DFT results

Ca5Ga2N4 in Cmce, (100) surface / r2SCAN meta-GGA / work function: 2.5 eV
In2AlN3 in Cmc21 / r2SCAN meta-GGA / density-of-states mass of the electrons: 0.15 mₑ / density-of-states mass of the holes: 1.55 mₑ / electrons' least distance to the next band, among the states near their edge: 2.41 eV / electron mass in the lightest direction: 0.15 mₑ / electron mass in the heaviest direction: 0.17 mₑ / distance from the electrons' edge to the other spin's: 0.00 eV
tetragonal intermetallic Hf4NiGa in P4/mcc, No. 124 / r2SCAN meta-GGA (remark: the magnetic order is undecided) / largest atomic moment: 0.06 μB / magnetisation: 0.05 T / size of the spin polarisation at Fermi level: 2 % / lead of parallel spins over the best other order: 2 meV per magnetic atom
rhombohedral intermetallic Sr2IrAl in R3m, No. 160 / r2SCAN meta-GGA / shear modulus: 10 GPa / Young's modulus: 26 GPa
Mg3HgTe4 in P-43m, interstitial Ag / r²SCAN+rVV10, against HSE06's band edges / defect's donor level, below the conduction-band bottom: 0.29 eV / defect's acceptor level, above the valence-band top: 1.70 eV / defect's deepest level, from the nearer band edge: 0.29 eV
Dy3Ag6Sn5 in Immm, (031) surface / r²SCAN+rVV10 / surface energy: 1.1 J/m2
Ta2V3Os in P63/mmc, (11-20) surface / r2SCAN meta-GGA / work function: 4.0 eV
hexagonal tantalum niobium telluride TaNb3Te8 in P-6m2, No. 187 / r²SCAN+rVV10 / density: 7.45 g/cm³ / energy above competing phases: 11 meV/atom / cohesive energy: 4.57 eV/atom / states at Fermi level: 0.45 per eV per atom